First-principles data

At the DFT (PBE) level, a sheet of Bi2Sb2SeSTe4 (remark: doubtful: it includes the strain energy of another functional's geometry) shows an E_mix (reference: BiSbSeTe2 and BiSbSTe2 sheets of the same type) of -0.370 meV per atom.